Within HSE06 hybrid DFT, CuZn2AlS4 (I-4) is found to have a calculated bandgap energy of 2.98 eV. ThOBr2 (#194) was studied in r2SCAN meta-GGA, where its net spin moment equals 0.00 Bohr magnetons per atom. MgBe2V2O8 (#147) was studied in r2SCAN meta-GGA, where its net spin moment equals 0.00 Bohr magnetons per atom. CaAuAl (Pnma) was studied in r2SCAN+rVV10, where its Al EFG Vzz equals -0.85 10²¹ V/m², its aluminum quadrupole asymmetry parameter equals 0.73 and its ν_NQR of the highest-frequency ²⁷Al line equals 0.83 MHz.